DFT results

- monoclinic PbSn2S2Se in P21, neutral Se_S defect, 24-atom simulation cell: GW (G0W0 from HSE06) (remark: doubtful) calculated widest DOS gap near the Fermi level EF 0.275 eV, calculated HOMO-LUMO energy gap ΔEHL 0.275 eV
- RbKMg2H6 in P4/mmm, Na substituting for K, 1 in 4: HSE06 calculated widest DOS gap near the Fermi level EF 3.441 eV, calculated HOMO-LUMO energy gap ΔEHL 3.441 eV
- cubic Ra2ScSbO6 in Fm-3m: LDA calculated widest DOS gap near the Fermi level EF 3.458 eV, calculated HOMO-LUMO energy gap ΔEHL 3.458 eV
- monoclinic barium carbonate in P21/m: r2SCAN+rVV10 calculated widest DOS gap near the Fermi level EF 4.967 eV, calculated HOMO-LUMO energy gap ΔEHL 4.967 eV
- tetragonal InGaAl2P4 in I-4: HSE06 calculated widest DOS gap near the Fermi level EF 2.376 eV, calculated HOMO-LUMO energy gap ΔEHL 2.376 eV
- ilmenite-type zinc metagermanate in R-3, Nb_Ge defect, 25% Nb-doped: r2SCAN+D3(BJ) calculated widest DOS gap near the Fermi level EF 2.975 eV, calculated HOMO-LUMO energy gap ΔEHL 0.000 eV
- t-zirconia, Sn_Zr defect, 1/16 substitution: PBEsol calculated widest DOS gap near the Fermi level EF 4.035 eV, calculated HOMO-LUMO energy gap ΔEHL 4.035 eV [lab value: undoped ZrO2 (tetragonal, P42/nmc): band gap = 5.8 eV]
- cubic LiNbCoAl in F-43m, Ta_Nb defect, 1/16 substitution: vdW-DF-cx calculated widest DOS gap near the Fermi level EF 0.480 eV, calculated HOMO-LUMO energy gap ΔEHL 0.480 eV